DFT results

Y2CoGeO6 (P21/c) by r²SCAN+U -> AFM ordering temperature (TN) 4.6 K, TMF 8.8 K, θCW -17 K, energy width of the spin-wave spectrum 2.2 meV, max. magnon speed 1.3 km/s
Pd3PtIn4 (R3) by DFT-r2SCAN -> optical reflectivity R at 450 nm 52 %, optical reflectivity R at 550 nm 59 %, optical reflectivity R at 633 nm 62 %, optical reflectivity R at 650 nm 62 %